N/H anion-site codoped P21/c monoclinic HfO2 at 1.56% and 1.56% of anion sites respectively, no external stress, supercell composition Hf32O62NH / r2SCAN+rVV10 / mean net Bader charge of Hf 2.71 e / mean net Bader charge of O -1.36 e / mean net Bader charge of H -0.63 e / mean net Bader charge of N -1.77 e